Simulation summary

With TASK, we obtain for substitutional Zr on the Si site near the interface of orthorhombic Hf0.5Zr0.5O2(100) on amorphous SiO2 (d = 5.9 Å from interface 1 into a-SiO2, local coordination 4 × O) (remark: one site in one model; shallow levels aren't counted) a stable charge across the gap of orthorhombic Hf0.5Zr0.5O2 of 0.00 e.